Within PBE, In2Ga2SeTe3 (Fmm2) (-1.5% biaxial strain in the (001) plane) is found to have an elastic strain energy of 2.378 meV atom⁻¹ and an average in-plane normal stress (+ tensile, − compressive) of -0.831 GPa.
Within PBE, Zr6Mn7Ga8Sn8 (I4/mmm, no. 139) is found to have a cell volume per atom of 18.8 Å^3/atom.
Within EAM (force field), Fe6CoNi (Amm2, no. 38) is found to have a lowest q = 0 optical phonon frequency ν_opt (minus sign if imaginary) of 103.2 cm⁻¹.
ordered Ba0.5Ca0.5TiO3 (Fm-3m, no. 225) was studied in BLYP, where its hole effective mass (harmonic mean over directions) equals 1.138 m0.
Within PBE0, CdMnTe2 (R3m, no. 160) (remark: not the ground state) is found to have a magnetic moment of 1.25 μ_B/atom.
Measurements on MnS2 (cubic, Pa-3) find a density of 3.463 g/cm³. MnS2 (manganese disulfide) (Pa-3, no. 205) was studied in PBEsol, where its unit cell dimension a equals 5.437 angstrom, its ρ equals 4.920 g/cc, its average distance from each atom to its closest neighbor equals 2.255 angstrom, its d_min(Mn–first shell) equals 2.264 angstrom and its longest Mn bond length in the first coordination shell equals 2.264 angstrom.
Within rev-vdW-DF2, LiInTe2 (P-4m2) is found to have a cell volume per atom of 33.3 Å^3/atom.
EuVO2S (P4/mmm, no. 123) was studied in PBEsol, where its maximum local spin moment equals 6.463 Bohr magnetons.
Within Stillinger-Weber (force field), ordered Cd0.25Zn0.75S0.75Se0.25 (Cm, no. 8) ((001) plane strained biaxially by +1.6%) is found to have a cell volume per atom of 22.2 Å^3/atom.
NaLiBr2 (P4/mmm) was studied in PBEsol, where its CBM effective mass equals 0.32 m0.
ScInS2Te (Imm2, no. 44) was studied in PET-OMat-S (machine-learned potential), where its formation energy per atom equals -0.93 eV/atom.
Within WC, a sheet of TaVS2Se2 (on the lattice of TaNbS2Se2) is found to have a spin polarization around the Fermi energy of 30.28 % and a maximum local spin moment of 1.275 Bohr magnetons.